r2SCAN+rVV10 run on α-PbO (P4/nmm, No. 129), +2% uniaxial strain along [110] finished: strain energy = 3.016 meV per atom, σ (uniaxial, tension positive) = 2.425 GPa
WC run on antiperovskite Ba₃SnO, +1.5% uniaxial strain along [001] finished: strain energy = 1.491 meV per atom, σ (uniaxial, tension positive) = 0.988 GPa
rMS-RPBEl run on CB₄Cl₆O (R3m, No. 160), +3% shear strain between [0001] and [11-20] (remark: doubtful: the result may have an error that comes from the set-up or the analysis) finished: conduction-band effective mass = 3.38 m₀
HSE06 run on RbCrTe₂O₈ (P3̄, No. 147) finished: maximum site-projected spin moment = 2.842 Bohr magnetons
MN12-SX run on Hf₄Ni₄TlInSb₂ (I4̄, No. 82), on the lattice of Hf4Pt4TlInSb2 finished: calculated E_gap = 0.42 eV
PBEsol run on Pd₅NiGe₄ (Pm, No. 6), +0.75% uniaxial strain along [100] finished: cell volume per atom = 15.2 Å³/atom
PBEsol run on SrIrRhO₆ (P312, No. 149) finished: density of states within about 0.4 eV of the Fermi energy = 0.654 states/eV per atom, spin polarisation near the Fermi level = 10.49 %, maximum site-projected spin moment = 0.537 Bohr magnetons
r2SCAN run on SrTa4O11 (P6322), +2% uniaxial strain along [1-100], other dimensions held finished: mean nearest-neighbor separation = 2.013 Å, minimum first-shell coordination distance d_min of Sr = 2.541 Å, distance from strontium to the furthest atom in its first coordination sphere = 2.686 Å
HSE06 run on BaLaKS₃ (Cmcm, No. 63) (remark: doubtful: the cell's symmetry or starting geometry may have kept it from a lower structure) finished: calculated E_gap = 2.90 eV
HSE06 run on MgCd2SSe2 (Imm2) finished: Debye temperature (elastic) = 220.2 K
PBEsol run on ordered Rb₀.₅K₀.₅P₃ (P4/nbm, No. 125) finished: calculated E_gap = 0.88 eV
PBEsol run on MgCoNi₃O₈ (R3̄m, No. 166), -3% biaxial strain in the (11-20) plane finished: density of states within about 0.4 eV of the Fermi energy = 0.628 states/eV per atom, strain energy = 13.03 meV per atom, average of the two in-plane principal stresses (tension taken as positive) = -7.275 GPa